HfPd12Al3 (space group P4/mmm)
functional: r²SCAN
Bader volume averaged over Hf sites: 12.2 Å^3
Bader volume averaged over Pd sites: 16.9 Å^3
Bader volume averaged over Al sites: 7.5 Å^3

O13S2Te2Yb2 (space group P-1)
functional: r²SCAN
Bader volume averaged over Yb sites: 12.4 Å^3
Bader volume averaged over Te sites: 19.4 Å^3
Bader volume averaged over S sites: 3.4 Å^3
Bader volume averaged over O sites: 15.9 Å^3

Se12Ta7 (space group C2/m)
functional: r²SCAN+rVV10
Bader volume averaged over Ta sites: 14.3 Å^3
Bader volume averaged over Se sites: 25.0 Å^3

AuClS (space group P-1)
functional: r²SCAN+rVV10
Bader volume averaged over Au sites: 23.5 Å^3
Bader volume averaged over S sites: 20.3 Å^3
Bader volume averaged over Cl sites: 26.8 Å^3

CaMn5P3 (space group Cmcm)
functional: r²SCAN
Bader volume averaged over Ca sites: 13.8 Å^3
Bader volume averaged over Mn sites: 12.1 Å^3
Bader volume averaged over P sites: 21.0 Å^3

Cu6MnZn2 (space group C2/m)
functional: r²SCAN
Bader volume averaged over Mn sites: 11.6 Å^3
Bader volume averaged over Cu sites: 12.4 Å^3
Bader volume averaged over Zn sites: 12.2 Å^3

Br6Cr2Tl (space group P-31m)
functional: r²SCAN+U+rVV10
Bader volume averaged over Tl sites: 32.6 Å^3
Bader volume averaged over Cr sites: 11.1 Å^3
Bader volume averaged over Br sites: 35.9 Å^3

CuGaPdZr (space group F-43m)
functional: r²SCAN
Bader volume averaged over Zr sites: 13.3 Å^3
Bader volume averaged over Pd sites: 19.4 Å^3
Bader volume averaged over Cu sites: 14.6 Å^3
Bader volume averaged over Ga sites: 15.4 Å^3

Ag2La8Sn (space group C2/m)
functional: r²SCAN
Bader volume averaged over La sites: 30.3 Å^3
Bader volume averaged over Ag sites: 33.8 Å^3
Bader volume averaged over Sn sites: 43.5 Å^3

CaZnP2O7 (space group P21/c)
functional: r²SCAN
Bader volume averaged over Ca sites: 12.3 Å^3
Bader volume averaged over Zn sites: 9.7 Å^3
Bader volume averaged over P sites: 2.7 Å^3
Bader volume averaged over O sites: 14.9 Å^3

Cl6CuInRb2 (space group Fm-3m)
functional: r²SCAN+rVV10
Bader volume averaged over Rb sites: 27.3 Å^3
Bader volume averaged over Cu sites: 11.5 Å^3
Bader volume averaged over In sites: 13.8 Å^3
Bader volume averaged over Cl sites: 28.6 Å^3

SrCa5 (space group Cm)
functional: r²SCAN
Bader volume averaged over Sr sites: 34.5 Å^3
Bader volume averaged over Ca sites: 44.4 Å^3

Y4Ni2Ru (space group C2/m)
functional: r²SCAN
Bader volume averaged over Y sites: 17.8 Å^3
Bader volume averaged over Ni sites: 26.5 Å^3
Bader volume averaged over Ru sites: 32.4 Å^3

C14H9IN4O2 (space group P21)
functional: r²SCAN+rVV10
Bader volume averaged over C sites: 10.6 Å^3
Bader volume averaged over H sites: 6.4 Å^3
Bader volume averaged over O sites: 16.6 Å^3
Bader volume averaged over N sites: 11.0 Å^3
Bader volume averaged over I sites: 43.2 Å^3

Ni9ScSn2 (space group P4/mmm)
functional: r²SCAN
Bader volume averaged over Sc sites: 9.3 Å^3
Bader volume averaged over Ni sites: 12.4 Å^3
Bader volume averaged over Sn sites: 14.7 Å^3

MnP-type PdSi (space group Pnma)
functional: r²SCAN
Bader volume averaged over Pd sites: 16.8 Å^3
Bader volume averaged over Si sites: 12.7 Å^3

Mg3Sc4Sn (space group R-3m)
functional: r²SCAN
Bader volume averaged over Sc sites: 16.5 Å^3
Bader volume averaged over Mg sites: 23.1 Å^3
Bader volume averaged over Sn sites: 45.8 Å^3

AlInMnSe4 (space group I-4)
functional: r²SCAN+rVV10
Bader volume averaged over Mn sites: 15.4 Å^3
Bader volume averaged over In sites: 20.6 Å^3
Bader volume averaged over Al sites: 6.3 Å^3
Bader volume averaged over Se sites: 35.7 Å^3

Ag4Ba3Mg4 (space group Immm)
functional: r²SCAN
Bader volume averaged over Ba sites: 29.9 Å^3
Bader volume averaged over Mg sites: 12.7 Å^3
Bader volume averaged over Ag sites: 43.8 Å^3

Cu2PdSi (space group Cmcm)
functional: r²SCAN
Bader volume averaged over Cu sites: 11.5 Å^3
Bader volume averaged over Pd sites: 16.2 Å^3
Bader volume averaged over Si sites: 11.7 Å^3

V5O12 (space group P1)
functional: r²SCAN+U
Bader volume averaged over V sites: 6.6 Å^3
Bader volume averaged over O sites: 12.8 Å^3

Ba4Ir3MgO12 (space group R-3m)
functional: r²SCAN
Bader volume averaged over Ba sites: 22.1 Å^3
Bader volume averaged over Mg sites: 4.6 Å^3
Bader volume averaged over Ir sites: 11.2 Å^3
Bader volume averaged over O sites: 12.6 Å^3

AgKPuS3 (space group Cmcm)
functional: r²SCAN+rVV10
Bader volume averaged over K sites: 21.0 Å^3
Bader volume averaged over Ag sites: 19.4 Å^3
Bader volume averaged over Pu sites: 18.7 Å^3
Bader volume averaged over S sites: 29.0 Å^3

AcCeN4V (space group Cmcm)
functional: r²SCAN
Bader volume averaged over Ce sites: 17.1 Å^3
Bader volume averaged over Ac sites: 20.3 Å^3
Bader volume averaged over V sites: 7.0 Å^3
Bader volume averaged over N sites: 13.3 Å^3

Rb2OSeCl4 (space group Cmcm)
functional: r²SCAN+rVV10
Bader volume averaged over Rb sites: 27.1 Å^3
Bader volume averaged over O sites: 18.6 Å^3
Bader volume averaged over Se sites: 15.5 Å^3
Bader volume averaged over Cl sites: 31.8 Å^3

F6O6Sb4Zn3 (space group I-43m)
functional: r²SCAN
Bader volume averaged over Zn sites: 8.3 Å^3
Bader volume averaged over Sb sites: 20.2 Å^3
Bader volume averaged over O sites: 13.9 Å^3
Bader volume averaged over F sites: 13.8 Å^3

K2SeI2Br4 (space group I4/m)
functional: r²SCAN+rVV10
Bader volume averaged over K sites: 22.6 Å^3
Bader volume averaged over Se sites: 16.7 Å^3
Bader volume averaged over I sites: 46.2 Å^3
Bader volume averaged over Br sites: 36.5 Å^3

O6Se2Th (space group P21/c)
functional: r²SCAN
Bader volume averaged over Th sites: 17.5 Å^3
Bader volume averaged over Se sites: 15.6 Å^3
Bader volume averaged over O sites: 15.2 Å^3

EuKNaO5Ta (space group P4/nmm)
functional: r²SCAN
Bader volume averaged over K sites: 19.9 Å^3
Bader volume averaged over Na sites: 8.0 Å^3
Bader volume averaged over Eu sites: 14.9 Å^3
Bader volume averaged over Ta sites: 10.5 Å^3
Bader volume averaged over O sites: 15.9 Å^3

CrRu4Ti5 (space group P4/mmm)
functional: r²SCAN
Bader volume averaged over Ti sites: 9.5 Å^3
Bader volume averaged over Cr sites: 16.9 Å^3
Bader volume averaged over Ru sites: 19.9 Å^3

K2VO2F3 (space group Pnma)
functional: r²SCAN
Bader volume averaged over K sites: 18.3 Å^3
Bader volume averaged over V sites: 6.5 Å^3
Bader volume averaged over O sites: 16.1 Å^3
Bader volume averaged over F sites: 13.8 Å^3

Tl2TcCl4F2 (space group C2/m)
functional: r²SCAN+rVV10
Bader volume averaged over Tl sites: 28.3 Å^3
Bader volume averaged over Tc sites: 11.6 Å^3
Bader volume averaged over Cl sites: 26.1 Å^3
Bader volume averaged over F sites: 14.9 Å^3